Calculated properties

Within r2SCAN+rVV10, RbBa2Br5 in I4/mcm is found to have a formation enthalpy of -2.4 eV/atom.